Computed values

Formula & Symmetry & Method & Lattice constant a [Å] & Lattice constant b [Å] & Lattice constant c [Å] \\
\hline
Hg1 Mg2 S6 Zn3 & Cm & r²SCAN & 14.59 & 3.923 & 9.390 \\